Calculated properties

formula	symmetry	theory	result
CsCaBiF6	Imma	DFT (r2SCAN)	Cs 5p orbital occupancy per atom 6.0; occupied Cs 5p band centre relative to the VBM -6.61 eV; Bi 6s orbital occupancy per atom 1.9; occupied Bi 6s band centre relative to the VBM -7.24 eV; Bi 6p orbital occupancy per atom 0.9; occupied Bi 6p band centre relative to the VBM -4.16 eV
zinc phosphide (ZnP$_3$)	Pmmn	DFT (r2SCAN)	Zn 3d orbital occupancy per atom 10; E$_F$-referenced center of mass of the occupied Zn 3d partial DOS -7.77 eV; P 3p orbital occupancy per atom 3.7; E$_F$-referenced center of mass of the occupied P 3p partial DOS -4.81 eV
Rb$_2$ThSi$_3$O$_9$	P6$_3$/m	DFT (r2SCAN)	Rb 4p orbital occupancy per atom 6.0; occupied Rb 4p band centre relative to the VBM -8.85 eV; Th 6d orbital occupancy per atom 1.4; occupied Th 6d band centre relative to the VBM -2.72 eV; Th 5f orbital occupancy per atom 0.6; occupied Th 5f band centre relative to the VBM -1.59 eV
lanthanum platinum silicide (La$_2$PtSi$_3$)	Fmmm	DFT (r2SCAN)	Si 3p orbital occupancy per atom 2.9; E$_F$-referenced center of mass of the occupied Si 3p partial DOS -3.26 eV